When the Ca4MnO5(31-2) surface (space group C2/m) is calculated with r2SCAN meta-GGA (remark: on (31−2), next to Mn and O), the r2SCAN energy of H2 fragments coadsorbed on neighboring sites is 0.07 eV.
We ran r2SCAN+U on F16Mn24O32PbSi7 (space group Cm) and found that its B_0 is 113 GPa.
When Sn2O3 (space group P21/c) is calculated with r2SCAN meta-GGA, the density is 6.16 g/cm^3, the energy above the convex hull of competing phases is 8 meV per atom and the atomisation energy per atom is 4.64 eV/atom.
We ran r2SCAN meta-GGA on interstitial He in Nb8Ni2PdSb4 (space group I-42m) and found that its E_bind (single He interstitial) is -1.43 eV, its ΔV on adding one He atom is 4.4 Å3 and its Δμ_tot of the cell upon incorporation of a single He atom is 0.00 μ_B.